Task: estimate the ωB97X-D3(BJ) result for the transition state of the gas-phase ligand exchange Ir(EtCp)(CO)2 + AlCl3 → IrCl(CO)2 + Al(EtCp)Cl2 (step 1 of the 2-step path with 2S+1 = 1).
Answer: magnitude of the imaginary frequency 72 cm-1 and total Hirshfeld charge on the first reactant's atoms 0.41 e

Q: What does ωB97X-D3(BJ) give for the transition state of the gas-phase oxidative addition Mo(EtCp)2 + CH4 → MoH(EtCp)2(CH3) (on the triplet potential energy surface)?
A: The magnitude of the imaginary frequency is 883 cm-1, the total Hirshfeld charge on the first reactant's atoms is 0.08 e and the net spin population on the first reactant's atoms is 1.90.

Q: What does B3LYP-D4/C-PCM give for TS3 for In–As cleavage by HCl in the InAs cluster model In(OH)2(H2O)-AsH2 in aqueous solution (3 further explicit waters, etchant at 1 mol/L, its parts already together, a path on which the metal first binds the new group; at this point: In-As breaks)?
A: The magnitude of the imaginary frequency is 42 cm-1.

Q: What does ωB97X-D3(BJ) give for the gas-phase protonolysis TS for Co(CH2CHCH2)(CO)3 + (CH3)3CNH2 → Co((CH3)3CNH)(CO)3 + CH3CHCH2 (on the triplet potential energy surface)?
A: The magnitude of the imaginary frequency is 1552 cm-1, the total Hirshfeld charge on the first reactant's atoms is -0.01 e and the net spin population on the first reactant's atoms is 1.90.

Task: estimate the ωB97X-D3(BJ) result for the transition state of the gas-phase silylation Cu(iPr-amd) + SiHCl3 → Cu(SiCl3) + HiPr-amd (singlet path; HiPr-amd: N,N'-diisopropylacetamidine, iPr-amd: N,N'-diisopropylacetamidinate).
Answer: magnitude of the imaginary frequency 787 cm-1, Cu-Cl distance (additional bond between the two reactants) 2.22 Å, Cu-Cl Mayer bond order (additional bond between the two reactants) 0.55 and total Hirshfeld charge on the first reactant's atoms 0.11 e

Task: estimate the ωB97X-D3(BJ) result for the transition state of the gas-phase oxidative addition Rh(MeCp) + CH4 → RhH(MeCp)(CH3) (triplet channel, reaction step 2 of 2).
Answer: magnitude of the imaginary frequency 277 cm-1, total Hirshfeld charge on the first reactant's atoms 0.15 e and net spin population on the first reactant's atoms 1.80

Q: What does ωB97X-D3(BJ) give for the activated complex in the gas-phase protolytic reaction between Sn(CH3O)2(CH3)2 and CH3OH that yields Sn(CH3O)3(CH3) and CH4 (singlet pathway)?
A: The magnitude of the imaginary frequency is 1333 cm-1 and the total Hirshfeld charge on the first reactant's atoms is -0.01 e.

Q: What does ωB97X-D3(BJ) give for the transition state for the gas-phase ligand-exchange reaction SiF4 + SiH2I2 → SiF3I + SiH2FI (singlet pathway)?
A: The magnitude of the imaginary frequency is 182 cm-1 and the total Hirshfeld charge on the first reactant's atoms is -0.20 e.

Task: estimate the ωB97X-D3(BJ) result for the transition state of the gas-phase ligand exchange Ni(Me-amd)2 + AlH3 → NiH(Me-amd) + AlH2(Me-amd) (triplet path, step 2 of 2; Me-amd: N,N'-dimethylacetamidinate).
Answer: magnitude of the imaginary frequency 152 cm-1, Ni-Al distance (additional bond between the two reactants) 2.33 Å, Ni-Al Mayer bond order (additional bond between the two reactants) 0.45, Ni-H distance (additional bond between the two reactants) 1.71 Å, Ni-H Mayer bond order (additional bond between the two reactants) 0.40 and total Hirshfeld charge on the first reactant's atoms 0.05 e

Task: estimate the ωB97X-D3(BJ) result for the activated complex in the gas-phase protolytic reaction between RuO(NH2)F3 and NH3 that yields RuO(NH2)2F2 and HF (singlet pathway).
Answer: magnitude of the imaginary frequency 592 cm-1 and total Hirshfeld charge on the first reactant's atoms -0.14 e

Task: estimate the ωB97X-D3(BJ) result for the transition state of the gas-phase protolysis Ni(CH2CHCH2)2 + CH3C(O)OH → Ni(CH2CHCH2)(CH3C(O)O) + CH3CHCH2 (singlet path).
Answer: magnitude of the imaginary frequency 1200 cm-1, Ni-H distance (additional bond between the two reactants) 1.89 Å, Ni-H Mayer bond order (additional bond between the two reactants) 0.16 and total Hirshfeld charge on the first reactant's atoms 0.21 e

Q: What does ωB97X-D3(BJ) give for the transition state of the gas-phase reaction Ru(cyclo[CHCHCHCHN])(EtCp) + Si(NH2)4 → Ru(cyclo[CHCHCHCHN])(NHSi(NH2)3) + EtCpH (singlet path; second reactant: a molecular model of an amino group; surface modeled: silicon nitride; EtCpH: 1-ethylcyclopentadiene) (remark: another of the model's groups binds in the highest saddle, which may lie too low)?
A: The magnitude of the imaginary frequency is 1277 cm-1, the Ru-N distance (additional bond between the two reactants) is 2.18 Å, the Ru-N Mayer bond order (additional bond between the two reactants) is 0.42 and the total Hirshfeld charge on the first reactant's atoms is -0.04 e.

Task: estimate the ωB97X-D3(BJ) result for the transition state of the gas-phase insertion WH2Cp2 + SiHCl → WH(SiH2Cl)Cp2 (singlet pathway).
Answer: magnitude of the imaginary frequency 716 cm-1 and total Hirshfeld charge on the first reactant's atoms 0.34 e

Q: What does ωB97X-D3(BJ) give for the activated complex in the gas-phase protolytic reaction between WOCl3F and HF that yields WOCl2F2 and HCl (singlet pathway)?
A: The magnitude of the imaginary frequency is 380 cm-1 and the total Hirshfeld charge on the first reactant's atoms is -0.01 e.

Q: What does ωB97X-D3(BJ) give for the transition state of the gas-phase ligand exchange SiH(N(CH3)2)3 + SiH2Cl2 → SiHCl(N(CH3)2)2 + SiH2ClN(CH3)2 (singlet pathway)?
A: The magnitude of the imaginary frequency is 61 cm-1 and the total Hirshfeld charge on the first reactant's atoms is 0.08 e.

Task: estimate the B3LYP-D4/C-PCM result for the second transition state in the aqueous cleavage of the Zn-O bond of Zn(OH)(H2O)2-OGa(OH)2(H2O) (a cluster model of an oxide of In, Ga, Zn or Sn, such as IGZO or ITO) by oxalic acid (3 further explicit waters, etchant at 1 mol/L, a path on which the metal first binds the new group; at this point: Zn-O forms).
Answer: magnitude of the imaginary frequency 39 cm-1

Q: What does ωB97X-D3(BJ) give for the transition state of the gas-phase ligand exchange WOF4 + Ga(CH3)3 → WO(CH3)F3 + Ga(CH3)2F (singlet path)?
A: The magnitude of the imaginary frequency is 74 cm-1 and the total Hirshfeld charge on the first reactant's atoms is -0.27 e.

Task: estimate the ωB97X-D3(BJ) result for the activated complex in the gas-phase protolytic reaction between SiH2Cl2 and H2 that yields SiH3Cl and HCl (singlet pathway).
Answer: magnitude of the imaginary frequency 819 cm-1, Si-H distance (additional bond between the two reactants) 1.78 Å, Si-H Mayer bond order (additional bond between the two reactants) 0.22 and total Hirshfeld charge on the first reactant's atoms -0.12 e

Task: estimate the ωB97X-D3(BJ) result for the transition state of the gas-phase abstraction Cu(P(CH3)3)(acac) + O → Cu(CH3C(O)CHC(CH2)O)(P(CH3)3) + OH (triplet path; acac: acetylacetonate).
Answer: magnitude of the imaginary frequency 2048 cm-1, Cu-O distance (additional bond between the two reactants) 1.90 Å, Cu-O Mayer bond order (additional bond between the two reactants) 0.77, total Hirshfeld charge on the first reactant's atoms 0.40 e and net spin population on the first reactant's atoms 1.26

Q: What does ωB97X-D3(BJ) give for the TS of the Co(PF3)4 + H2 abstraction channel in the gas-phase reaction of H atoms with CoH(PF3)4 (S = 1/2 pathway)?
A: The magnitude of the imaginary frequency is 594 cm-1, the Co-H distance (additional bond between the two reactants) is 1.50 Å, the Co-H Mayer bond order (additional bond between the two reactants) is 0.65, the total Hirshfeld charge on the first reactant's atoms is 0.04 e and the net spin population on the first reactant's atoms is 1.01.

Q: What does ωB97X-D3(BJ) give for the transition state of the gas-phase ligand exchange Pt(CH3)2(cod) + SiH(CH3)3 → PtH(CH3)(cod) + Si(CH3)4 (singlet path, step 1 of 2; cod: 1,5-cyclooctadiene)?
A: The magnitude of the imaginary frequency is 80 cm-1, the Pt-Si distance (additional bond between the two reactants) is 2.81 Å, the Pt-Si Mayer bond order (additional bond between the two reactants) is 0.25 and the total Hirshfeld charge on the first reactant's atoms is -0.01 e.

Q: What does ωB97X-D3(BJ) give for the activated complex in the gas-phase protolytic reaction between SiH2I2 and CH3CH(CH3)OH that yields SiHI2OCH(CH3)2 and H2 (singlet pathway)?
A: The magnitude of the imaginary frequency is 1390 cm-1, the Si-H distance (additional bond between the two reactants) is 1.88 Å, the Si-H Mayer bond order (additional bond between the two reactants) is 0.19 and the total Hirshfeld charge on the first reactant's atoms is -0.17 e.

Q: What does ωB97X-D3(BJ) give for the transition state of the gas-phase ligand exchange Ta(N(CH3)2)5 + SiH2Cl2 → Ta(N(CH3)2)4Cl + SiH2ClN(CH3)2 (step 2 of the 2-step path with 2S+1 = 1)?
A: The magnitude of the imaginary frequency is 83 cm-1 and the total Hirshfeld charge on the first reactant's atoms is 0.18 e.

Q: What does ωB97X-D3(BJ) give for the transition state of the gas-phase protolysis GaF3 + CH3C(O)OH → Ga(CH3C(O)O)F2 + HF (singlet path)?
A: The magnitude of the imaginary frequency is 189 cm-1 and the total Hirshfeld charge on the first reactant's atoms is -0.06 e.

Task: estimate the ωB97X-D3(BJ) result for the transition state for the gas-phase ligand-exchange reaction NbBr5 + BCl3 → NbBr4Cl + BBrCl2 (step 2 of the 2-step path with 2S+1 = 1).
Answer: magnitude of the imaginary frequency 179 cm-1 and total Hirshfeld charge on the first reactant's atoms 0.14 e

Task: estimate the ωB97X-D3(BJ) result for the transition state of the gas-phase insertion WOF4 + SiF2 → WO(SiF3)F3 (singlet path).
Answer: magnitude of the imaginary frequency 229 cm-1 and total Hirshfeld charge on the first reactant's atoms -0.03 e

Q: What does ωB97X-D3(BJ) give for the transition state of the gas-phase reaction CoCp(CO)2 + SiF(OSiH3)3 → CoF(CO)2 + Si(OSiH3)3(cyclo[CHCHCHCHCH]) (singlet path, step 2 of 2; second reactant: a molecular model of a fluoride; surface modeled: silica) (remark: another of the model's groups binds in the highest saddle, which may lie too low)?
A: The magnitude of the imaginary frequency is 48 cm-1 and the total Hirshfeld charge on the first reactant's atoms is 0.42 e.

Task: estimate the ωB97X-D3(BJ) result for the transition state for gas-phase oxidative addition of HF to RhCl(PF3) to give RhHClF(PF3) (on the triplet potential energy surface).
Answer: magnitude of the imaginary frequency 990 cm-1, total Hirshfeld charge on the first reactant's atoms 0.22 e and net spin population on the first reactant's atoms 1.88

Q: What does ωB97X-D3(BJ) give for the transition state of the gas-phase ligand exchange Ni(EtCp)2 + Al(CH3)3 → Ni(EtCp)(CH3) + Al(EtCp)(CH3)2 (triplet channel, reaction step 1 of 2)?
A: The magnitude of the imaginary frequency is 101 cm-1, the total Hirshfeld charge on the first reactant's atoms is 0.23 e and the net spin population on the first reactant's atoms is 1.98.

Task: estimate the ωB97X-D3(BJ) result for the activated complex in the gas-phase protolytic reaction between Ti(NH2)I3 and NH3 that yields Ti(NH2)2I2 and HI (singlet pathway).
Answer: magnitude of the imaginary frequency 550 cm-1 and total Hirshfeld charge on the first reactant's atoms -0.09 e

Task: estimate the ωB97X-D3(BJ) result for the transition state of the gas-phase reaction MoH2Cp2 + Si(NH2)4 → MoH(NHSi(NH2)3)Cp2 + H2 (singlet path; second reactant: a molecular model of an amino group; surface modeled: silicon nitride).
Answer: magnitude of the imaginary frequency 565 cm-1, Mo-H distance (additional bond between the two reactants) 2.42 Å, Mo-H Mayer bond order (additional bond between the two reactants) 0.14 and total Hirshfeld charge on the first reactant's atoms -0.06 e

Q: What does ωB97X-D3(BJ) give for the transition state of the gas-phase abstraction Ru(dmbd)(CO)3 + Br → Ru(CH3C(CH2)C(CH2)CH2)(CO)3 + HBr (doublet path; dmbd: 2,3-dimethylbutadiene)?
A: The magnitude of the imaginary frequency is 604 cm-1, the total Hirshfeld charge on the first reactant's atoms is 0.19 e and the net spin population on the first reactant's atoms is 0.73.